1. Ti5VNi4 in P4/m, (100) surface: r²SCAN (remark: perhaps lowered by a distortion) surface energy 2.20 J/m2
2. ordered Zn₃Sb₀.₅As₁.₅ (110) in Ia-3: r²SCAN+rVV10 surface energy 0.53 J/m2